formula, symmetry, method, "E_mix (ref. Sc₃InN₄ and Al₃InN₄, both R3̄m) [meV per atom]"
ScAl₂InN₄, No. 166, MACE-MPA-0 (machine-learned potential), 33.67